Computed values

WC-type tantalum arsenide; PBEsol (remark: doubtful); in-plane Drude plasma frequency: 1.574 eV
ZrScN2 (Pmmn), 2 + 2 superlattice; r²SCAN; K_0: 238 GPa
MgZnTe2 (P-4m2, no. 115); PET-OMAD-S (machine-learned potential); K_0: 41 GPa
NbTa2VC4 (P4/mmm, no. 123); r²SCAN; density of states within about 0.2 eV of the Fermi energy: 0.440 states/eV per atom